At the LAK on r²SCAN geometries level, an O atom (bonded to 2 In and 1 Ga; 3.28 Å from the defect) at an O vacancy (charge 0; the missing O was bonded to 4 In; nearest metals In at 1.6 Å, In at 2.2 Å, In at 2.2 Å, In at 2.6 Å and In at 3.6 Å) in a-InGaO (In:Ga = 2:1) (remark: such values missed their lab check; a learned potential made the glass; the sign means little, as η is near 1) shows a quadrupole coupling C_Q of ¹⁷O of 3.63 MHz.
At the harmonic transition-state theory on RPBE//rev-vdW-DF2 level, the reaction Ru(CH3)Cp(CO)2* → Ru(CH3)(CO)2* + (Cp)* on Ru(0001) precovered with 10.1 H per nm² (1.59 nm² cell) (remark: the search may have missed a lower arrangement of the layer; DFT didn't follow the whole path; may be too fast, as any rise to the separated fragments isn't counted) shows a log10 of the forward rate constant in s⁻¹ (200 °C) of 4.4, a log10 of the forward rate constant in s⁻¹ (300 °C) of 6.1, a log10 of the forward rate constant in s⁻¹ (400 °C) of 7.4 and a log10 of the reaction probability per collision from the gas (300 °C, if the layer doesn't block it) of -13.3.
At the RPBE//rev-vdW-DF2 level, the reaction WOCl4* → WCl4* + O* on Si-terminated tetragonal WSi2(112) precovered with 14.5 Si per nm² (1.24 nm² cell) (remark: the surface itself rearranges; an adsorbed state may be short-lived; the layer rearranges into a lower form than its reference; the barrier may be too high, as the path starts above the reactants' lowest state; the saddle has no imaginary mode on a rigid slab; the search may have missed a lower arrangement of the layer; further bonds break past the saddle) shows a reverse activation barrier from the separately adsorbed products of 1.88 eV.
At the HISS + one-dimensional multiphonon theory with HSE06 coupling level, a N_B center in boron nitride (BN) (F-43m, No. 216) (net spin 1 μB at charge +1 and 0 μB at charge 0) (remark: depends on where the coupling is taken; such values missed their lab check badly, and real capture can be far faster) shows a direct multiphonon capture cross-section at 300 K (hole capture at charge 0) of 5e-23 cm².
At the ωB97M-V//ωB97X-D3(BJ) level, the gas-phase dissociation TiCl3(hmds)⁻ → TiCl2(hmds)⁻ + Cl (hmds: bis(trimethylsilyl)amido) (remark: not checked against measurements; far from the other functionals) shows a dissociation energy at 0 K of 4.80 eV.
At the harmonic transition-state theory on RPBE//rev-vdW-DF2 level, the surface reaction SiBr3Cl(a) → SiBr3(a) + Cl(a) on the Si termination of HfSi(210) (unit cell axes b < c < a) (remark: the path may rise further; only an estimate, as no saddle converged; further bonds break past the saddle) shows a log10 of the backward rate constant in s⁻¹ (300 °C, per site at unit coverages) of -6.7 and a log10 of the reaction probability per collision from the gas (300 °C) of -6.4.
At the DFT (r2SCAN) level, the H interstitial at Si3N4/polar Al0.25Ga0.75N interfaces (0.1 Å into the amorphous Si3N4 from interface 2, the N face, (000-1), of Al0.25Ga0.75N against Si3N4, bonded to 1 N at charge +1, bonded to 1 Si at charge -1) (remark: one site in one model; a metastable level in HSE06; the H stays a proton, with its electrons on the stack's own atoms; the same calculation in HSE06 missed its lab check) shows a transition level above valence band of Al0.25Ga0.75N (0/-1) of 2.11 eV.
At the DD-PBE0 on HSE06 geometries level, a Mn_Hf center in ordered Hf0.5Zr0.5O2 (Pc, No. 7) (polar orthorhombic phase, Hf and Zr in alternate (001) planes, charge -2, spin 5/2, about C1 symmetry, nucleus: O with 1 Hf at 2.08 Å, 2 Zr at 2.11 to 2.20 Å and 1 Mn at 2.34 Å, 2.34 Å from the atom with the most spin) shows an isotropic ¹⁷O hyperfine coupling a of -6.00 MHz, an axial ¹⁷O hyperfine coupling b (A∥ = a + 2b) of -1.22 MHz, a quadrupole coupling eQVzz/h of ¹⁷O of 1.34 MHz and a net spin on the atom (in its Voronoi cell) of 0.036 electrons.
At the rev-vdW-DF2 level, CH3CH2OH* → CH3CH2O* + H* on Rh(111) precovered with 1.3 hfac nm⁻² (1.57 nm² cell, hfac: hexafluoroacetylacetonate) (remark: this method missed its lab check on clean surfaces' barriers; the clean surface's cell may differ in width) shows an energy of the transition state less that on the clean surface, both relative to the gas of -0.14 eV.
At the DFT (r2SCAN) level, the O atom (of those within 4 Å) whose 1s level changes most at an O vacancy holding two H (charge 0) in amorphous multicomponent oxide with In, Ga and Zn cations in a mole ratio of 5:1:6 (remark: such values missed their lab check; a learned potential made the glass; some sites include a lasting rearrangement of the glass) shows a size of the quadrupole coupling C_Q of ¹⁷O (mean over 6 sites) of 2.31 MHz, a size of the quadrupole coupling C_Q of ¹⁷O (lowest of 6 sites) of 1.51 MHz, a size of the quadrupole coupling C_Q of ¹⁷O (highest of 6 sites) of 3.11 MHz and a scatter (1σ) of the size of the quadrupole coupling C_Q of ¹⁷O (over 6 sites) of 0.54 MHz.
According to PBE0-D3(BJ)//ωB97X-D3(BJ) (ωB97X-V for some structures), MoO(CH3)2Cl2 + Al(CH3)3 → MoO(CH3)3Cl + Al(CH3)2Cl (gas-phase ligand exchange) (remark: not checked against measurements) has an activation enthalpy at 298 K (from separated reactants, singlet path) of -31.0 kJ/mol.
According to DFT (r2SCAN), one added water molecule (whole or as two hydroxyls) in amorphous Ga-Zn oxide (Ga:Zn = 5:1) (remark: a learned potential made the glass; not checked against measurements, and a related check on crystals missed) has a standard deviation over sites beside voids of the energy as two hydroxyls less that as the whole molecule of 0.23 eV.
At the binary-encounter-Bethe (BEB) theory on G0W0 levels//ωB97X-D3(BJ) level, gaseous CuF2 (name: copper difluoride) (remark: not checked against measurements) shows a peak total electron-impact ionization cross section of 5.67 Å² and an electron energy at the peak of the ionization cross section of 126 eV.
According to LAK on r²SCAN geometries, an In atom (neighbours O at 2.10, 2.20, 2.20, 2.20 and 2.39 Å; H at 1.89 Å; nearest metal In at 3.04 Å; 1.89 Å from the defect) at an O vacancy holding one H (charge +1; as H on metal; the missing O was bonded to 3 In and 1 Ga; nearest metals In at 2.1 Å, In at 2.1 Å, Ga at 2.4 Å, In at 2.6 Å and In at 3.6 Å) in a-InGaO (In:Ga = 3:1) (remark: such values missed their lab check, which had only other elements; a learned potential made the glass) has a quadrupole coupling C_Q of ¹¹⁵In of -86 MHz and a field-gradient asymmetry η of 0.42.
According to optB88-vdW//rev-vdW-DF2, the reaction Al(C2H5)2(dmap)* → Al(C2H5)(dmap)* + C2H5* on Al/Cu-terminated θ-CuAl2(101) (dmap: 1-dimethylamino-2-propoxide) (remark: this method puts whole depositions too far uphill) has a reaction energy (each species adsorbed separately) of -0.34 eV.
At the DFT (r2SCAN) level, Te substituting for As at an undissociated screw dislocation in gallium arsenide (GaAs) (F-43m, No. 216) (Burgers vector 1/2⟨110⟩, line along ⟨110⟩, core structure: glide set, reconstructed with a double period, one defect per 16.0 Å of line) shows a distance from Te to its nearest atom (in the bulk, charge +1) of 2.68 Å and a Löwdin charge of Te (in the bulk, charge +1) of 0.30 e.